Calculated properties

r2SCAN predicts that Sr3Cu2As4 (space group C2/m) has a spectral reflectance R(λ) at 450 nm of 43 %, a spectral reflectance R(λ) at 550 nm of 44 %, a spectral reflectance R(λ) at 633 nm of 42 % and a spectral reflectance R(λ) at 650 nm of 42 %. r2SCAN gives InRh5Ca2Ge2 (space group No. 127) an average Bader charge of Ca of 1.37 e, an average Bader charge of Rh of -0.70 e, an average Bader charge of In of 0.44 e and an average Bader charge of Ge of 0.17 e. r2SCAN+rVV10 gives CuH10C10P2O2I (space group No. 5) a m*_h,∥c of 0.54 m_e and a b-axis hole effective mass of 14 m_e. r2SCAN+rVV10 predicts that NpPb2Tl3Se6 (space group No. 12) has a magnetization M of 0.0 μB/atom.